Computed values

We ran LAK on the neutral point defect V$_{Ba}$ (site 1 of 2) in 1:2 ordered perovskite Ba$_3$MgNb$_2$O$_9$ (periodic cell with 30 atoms) and found that its total magnetization of the cell is 2 μ_B and its largest local spin magnetic moment μ$_{spin}$ is 0.384 μ_B.
When the point defect Mn$_{Ru}$ in marcasite-type RuAs$_2$ (Pnnm) (1-in-8 replacement) is calculated with DFT (PBEsol) (remark: doubtful), the total magnetization of the cell is 1 μ_B.
We ran r2SCAN meta-GGA on the point defect Pb$_{Ga}$ in a sheet of indium gallium sulfide InGaS$_2$ (1-in-9 replacement) and found that its total magnetization of the cell is 1 μ_B and its largest local spin magnetic moment μ$_{spin}$ is 0.098 μ_B.
We ran DFT (PBE) on the point defect P$_{S}$ (next to 3 Sn) in hafnium tin sulfide HfSn$_3$S$_8$ (R$\bar{3}$m) (1-in-32 replacement) and found that its total magnetization of the cell is 1 μ_B and its largest local spin magnetic moment μ$_{spin}$ is 0.332 μ_B.
We ran PBE+D3(BJ) on the point defect N$_{O}$ (site 1 of 2) in gallium aluminum oxide GaAl$_3$O$_6$ (R3) (1-in-24 replacement) and found that its total magnetization of the cell is 1 μ_B and its largest local spin magnetic moment μ$_{spin}$ is 0.848 μ_B.
When the neutral point defect Co$_{Ag}$ in silver cobalt oxide AgCoO$_2$ (R$\bar{3}$m) (periodic cell with 28 atoms) is calculated with DFT (PBEsol), the total magnetization of the cell is 2 μ_B and the largest local spin magnetic moment μ$_{spin}$ is 1.707 μ_B.
When the point defect Pb$_{Ga}$ (site 2 of 2) in gallium aluminum arsenide Ga$_2$Al$_3$As$_5$ (Cm) (1-in-6 replacement) is calculated with LAK (remark: doubtful), the total magnetization of the cell is 0.250 μ_B and the largest local spin magnetic moment μ$_{spin}$ is 0.028 μ_B.
When the neutral point defect V$_{Ca}$ in strontium calcium bromide SrCaBr$_4$ (R$\bar{3}$m) (periodic cell with 24 atoms) is calculated with DFT (PBE) (remark: doubtful), the total magnetization of the cell is 0.280 μ_B and the largest local spin magnetic moment μ$_{spin}$ is 0.016 μ_B.
We ran PW91 on the neutral point defect V$_{K}$ (next to 6 Cl) in K$_4$ICl$_3$ (Pm$\bar{3}$m) (periodic cell with 32 atoms) (remark: doubtful) and found that its total magnetization of the cell is 0.253 μ_B and its largest local spin magnetic moment μ$_{spin}$ is 0.034 μ_B.
When Cu substituting for Zr in ZrO2 (P42/nmc) (1 in 8) is calculated with DFT (PBEsol), the total magnetization of the cell is 1 μ_B and the largest local spin magnetic moment μ$_{spin}$ is 0.323 μ_B.
We ran rSCAN on the neutral point defect V$_{Si}$ (site 3 of 3) in SnSi$_5$C$_6$ (R3) (periodic cell with 24 atoms) (remark: doubtful: the moment doesn't fit the electron count, so bands are partly filled on this k-mesh) and found that its total magnetization of the cell is 2.865 μ_B and its largest local spin magnetic moment μ$_{spin}$ is 0.380 μ_B.
When the point defect Ga$_{Cd}$ (site 3 of 6) in Cd$_6$Se$_5$Te (P3m1) (1-in-18 replacement) is calculated with DFT-LDA (remark: doubtful: the moment doesn't fit the electron count, so bands are partly filled on this k-mesh), the total magnetization of the cell is 0.537 μ_B and the largest local spin magnetic moment μ$_{spin}$ is 0.149 μ_B.